When the etch step (*Si)(*SiH)2SiH + MeOH(g) → (*Si)(*SiH)2Si(OCH3) + H2(g) (MeOH replacing H) on Si(110) surface with each topmost Si atom bonded to one H atom (lateral cell size: 1.25 nm²) is calculated with transition-state theory on RPBE//r²SCAN+rVV10 (remark: r2SCAN+rVV10 missed its lab check on barriers), the decadic logarithm of the barrier-crossing frequency per vacant site in s⁻¹ from the gas at 1 Torr and 25 °C is -28.5, the decadic logarithm of the barrier-crossing frequency per vacant site in s⁻¹ from the gas at 1 Torr and 250 °C is -15.4 and the decadic logarithm of the barrier-crossing frequency per vacant site in s⁻¹ from the gas at 1 Torr and 600 °C is -8.3.